jarosite (KFe3(SO4)2(OH)6)
functional: r2SCAN+U
square root of the c-axis mean-square displacement (MSD) of S at 298 K: 0.071 Å
298 K rms displacement ⟨u_⊥c²⟩^(1/2) of sulfur atoms: 0.085 Å
square root of the c-axis mean-square displacement (MSD) of O at 298 K: 0.100 Å
298 K rms displacement ⟨u_⊥c²⟩^(1/2) of oxygen atoms: 0.102 Å

Cu3NbSe3S in R3m
functional: r2SCAN + SOC
intrinsic a-axis thermopower at 900 K: 48 uV/K
intrinsic Seebeck coefficient along the c axis at 900 K: 146 uV/K